Computed values

| crystal | space group | theory | net spin moment [μ_B/atom] |
|---|---|---|---|
| ZrTaCo₂ | #11 | DFT (r2SCAN) | 0.00 |